We ran r²SCAN with half a core hole on an O atom (neighbours In at 2.06 Å (which has 5 O), In at 2.26 Å (6 O), In at 2.33 Å (6 O), In at 2.37 Å (6 O)) in In₂O₃ in the amorphous state (defect-free, quenched sample 3, 1 eV broadening, energy scale calibrated to ZnO's measured peak) (remark: not checked against measurements; a learned potential made the glass) and found that its maximum cross-section σ_max of the 1st of 3 O K-edge absorption peaks is 1.18 Mb, its O K-edge XAS peak cross-section (peak 2 of 3) is 1.01 Mb and its O K-edge NEXAFS cross section at the 3rd of 3 maxima is 0.41 Mb.

We ran r²SCAN with a full core hole on an O atom (neighbours Zn at 2.11 Å (which has 4 O), In at 2.12 Å (5 O), Zn at 2.20 Å (5 O), In at 2.32 Å (5 O); 2.54 Å from the defect) at an O vacancy (charge +2; the missing O was bonded to 3 In; nearest metals In at 2.3 Å, In at 2.6 Å, In at 2.6 Å, Zn at 2.9 Å and In at 2.9 Å) in a-InGaZnO (In:Ga:Zn = 5:1:3) (1 eV broadening, energy scale calibrated to ZnO's measured peak) (remark: not checked against measurements; a learned potential made the glass) and found that its maximum cross-section σ_max of the 1st of 3 O K-edge absorption peaks is 0.87 Mb, its O K-edge XAS peak cross-section (peak 2 of 3) is 0.90 Mb and its O K-edge NEXAFS cross section at the 3rd of 3 maxima is 0.38 Mb.

When an O atom (neighbours Ga at 1.79 Å (which has 4 O), Ga at 1.82 Å (4 O), In at 2.55 Å (4 O); 2.3 Å from the defect) at an O vacancy (charge 0; the missing O was bonded to 2 In and 1 Ga; nearest metals In at 1.0 Å, In at 2.2 Å, Ga at 2.9 Å, Ga at 3.4 Å and Zn at 3.7 Å) in amorphous InGaZnO4 (cooled at 270 K/ps) (1 eV broadening, energy scale calibrated to ZnO's measured peak) is calculated with r²SCAN with a full core hole (remark: not checked against measurements; a learned potential made the glass; the structure isn't a minimum in HSE06), the maximum cross-section σ_max of the 1st of 3 O K-edge absorption peaks is 1.01 Mb, the O K-edge XAS peak cross-section (peak 2 of 3) is 0.52 Mb and the O K-edge NEXAFS cross section at the 3rd of 3 maxima is 0.47 Mb.

When an O atom (neighbours In at 2.14 Å (which has 5 O), In at 2.19 Å (6 O), In at 2.23 Å (6 O), In at 2.26 Å (6 O); 2.36 Å from the defect) at an O vacancy (charge +2; the missing O was bonded to 2 In and 1 Ga; nearest metals In at 2.1 Å, Ga at 2.5 Å, In at 2.6 Å, In at 3.2 Å and In at 3.3 Å) in amorphous indium-gallium oxide (1:1 In:Ga) (1 eV broadening, energy scale calibrated to ZnO's measured peak) is calculated with r²SCAN with half a core hole (remark: not checked against measurements; a learned potential made the glass; includes a lasting rearrangement of the glass), the maximum cross-section σ_max of the 1st of 3 O K-edge absorption peaks is 1.64 Mb, the O K-edge XAS peak cross-section (peak 2 of 3) is 0.80 Mb and the O K-edge NEXAFS cross section at the 3rd of 3 maxima is 0.67 Mb.